## (11-20)-oriented Hf₃Co₂NiSi₃ surface (space group P3m1), 3.9 Å film
r2SCAN+rVV10 results
density of states within about 0.2 eV of the Fermi energy: 0.625 states/eV per atom

## (110)-oriented AgCu₇ surface (space group P4/mmm), 5.5 Å film
DFT (PBEsol) results
remark: doubtful
density of states within about 0.2 eV of the Fermi energy: 0.315 states/eV per atom

## Cu₈Sb, (110) slab, about 11 Å thick, with Mn for the outermost Cu
DFT (LDA) results
density of states within about 0.2 eV of the Fermi energy: 0.709 states/eV per atom
spin polarisation near the Fermi level: -26.84 %
largest on-site spin moment: 3.575 Bohr magnetons

## (100)-oriented LuAu₃ surface (space group Pmmn), 4.9 Å film
r2SCAN+rVV10 results
density of states within about 0.2 eV of the Fermi energy: 0.289 states/eV per atom